Simulation summary

Q: What does r²SCAN give for ordered Rb1.5Na0.5CrO4 in P-3m1?
A: The mh* (ab plane) is 8.9 mₑ and the c-axis hole effective mass is 6.3 mₑ.